Q: What does PBEsol give for Sc$_3$CoIrSn (space group I4/mmm)?
A: The density of states within about 0.4 eV of the Fermi level is 0.544 states/eV per atom, the spin polarisation near the Fermi level is 7.62 %, the shear modulus (Hill average) is 45.49 GPa, the Young's modulus (Hill average) is 119.0 GPa, the highest zone-centre vibration of the computed cell is 298.2 cm⁻¹ and the largest spin moment on one atom is 0.445 μB.

Task: estimate the MS-PBEl result for CdGa$_2$Se$_2$ (space group R$\bar{3}$m) (remark: doubtful: it relaxed to a cell whose proportions differ from the given one's by over 8%).
Answer: volume 29.6 Å³ per atom

Task: estimate the HSEsol result for Ca$_3$MgRh$_4$N$_4$ (space group I4/mmm).
Answer: calculated band gap 0.00 eV

Q: What does PET-MAD-S 1.6 (machine-learned potential) give for Y2ScInN4 (space group P4mm) (-2% biaxial strain in the (001) plane)?
A: The energy relative to the unstrained cell is 11.78 meV/atom and the mean in-plane stress, positive in tension is -7.265 GPa.